Simulation summary

| Crystal | Space group | Functional | Single-crystal elastic constant C33 [GPa] | Single-crystal elastic constant C44 [GPa] | Isotropic Poisson ratio (VRH) | Polycrystalline longitudinal sound velocity [km/s] | v_t (polycrystal) [km/s] | Debye temperature from elastic constants [K] |
|---|---|---|---|---|---|---|---|---|
| HfNiAs | P63/mmc | PBEsol | 208.4 | 87.41 | 0.306 | 4.935 | 2.607 | 349.4 |